| formula | space group | case | theory | computed energy gap [eV] |
|---|---|---|---|---|
| Co₄S₃Sb₄Se | R3, No. 146 | on the lattice of Ir4Sb4SeS3 | HSE03 | 1.14 |